Simulation summary

Crystal & Space group & Method & Result \\
\hline
Mg$_6$NiPt$_5$ & Cmmm, No. 65 & DFT (r2SCAN) & interband ε2 (0.5 eV) 15; interband ε2 (0.75 eV) 20; interband ε2 (1 eV) 24; interband ε2 (1.25 eV) 24; interband ε2 (1.5 eV) 23; interband ε2 (2 eV) 16 \\
Zr2SiSb3 & P-4m2 & DFT (r2SCAN) & interband ε2 (3 eV) 20; interband ε2 (5 eV) 13 \\
HfAgAu$_4$ & C2/m, No. 12 & DFT (r2SCAN) & interband ε2 (3 eV) 15; interband ε2 (5 eV) 7.9 \\
Ba$_2$AuGeSi$_2$ & Fmmm, No. 69 & DFT (r2SCAN) & interband ε2 (0.5 eV) 8.8; interband ε2 (0.75 eV) 20; interband ε2 (1 eV) 23; interband ε2 (1.25 eV) 17; interband ε2 (1.5 eV) 14; interband ε2 (2 eV) 15 \\
SrPd$_2$Ga$_3$ & P6/mmm, No. 191 & DFT (r2SCAN) & interband ε2 (3 eV) 8.9; interband ε2 (5 eV) 6.5 \\
CaAgZn & Pnma & DFT (r2SCAN) & interband ε2 (0.5 eV) 66; interband ε2 (0.75 eV) 44; interband ε2 (1 eV) 22; interband ε2 (1.25 eV) 18; interband ε2 (1.5 eV) 21; interband ε2 (2 eV) 15 \\
RhCu2Zn & I-4m2 & DFT (r2SCAN) & interband ε2 (3 eV) 12; interband ε2 (5 eV) 6.1 \\
Sr$_3$Pd$_2$Pt$_7$ & R$\bar{3}$m, No. 166 & DFT (r2SCAN) & interband ε2 (0.5 eV) 63; interband ε2 (0.75 eV) 47; interband ε2 (1 eV) 45; interband ε2 (1.25 eV) 31; interband ε2 (1.5 eV) 32; interband ε2 (2 eV) 22 \\
Ag$_4$Zn$_8$Al & Pmm2, No. 25 & DFT (r2SCAN) & interband ε2 (3 eV) 13; interband ε2 (5 eV) 2.8 \\
Nb$_5$Si$_2$As & I4/mcm, No. 140 & DFT (r2SCAN) & interband ε2 (0.5 eV) 83; interband ε2 (0.75 eV) 55; interband ε2 (1 eV) 37; interband ε2 (1.25 eV) 27; interband ε2 (1.5 eV) 21; interband ε2 (2 eV) 18 \\
La2Zn & Cmcm & DFT (r2SCAN) & interband ε2 (0.5 eV) 85; interband ε2 (0.75 eV) 60; interband ε2 (1 eV) 39; interband ε2 (1.25 eV) 38; interband ε2 (1.5 eV) 35; interband ε2 (2 eV) 23 \\
Cu$_2$Ag$_3$Zn$_7$ & P2/m, No. 10 & DFT (r2SCAN) & interband ε2 (0.5 eV) 82; interband ε2 (0.75 eV) 48; interband ε2 (1 eV) 43; interband ε2 (1.25 eV) 31; interband ε2 (1.5 eV) 32; interband ε2 (2 eV) 19 \\
MgPd$_4$Te & Amm2, No. 38 & DFT (r2SCAN) & interband ε2 (3 eV) 9.2; interband ε2 (5 eV) 5.7 \\
Hf$_2$Mn & P$\bar{3}$m1, No. 164 & DFT (r2SCAN) & interband ε2 (3 eV) 15; interband ε2 (5 eV) 9.9 \\
Ti4GaSi7 & I-4m2 & DFT (r2SCAN) & interband ε2 (3 eV) 21; interband ε2 (5 eV) 15 \\
LaMg$_2$Ir$_2$ & I4/mmm, No. 139 & DFT (r2SCAN) & interband ε2 (3 eV) 17; interband ε2 (5 eV) 5.6 \\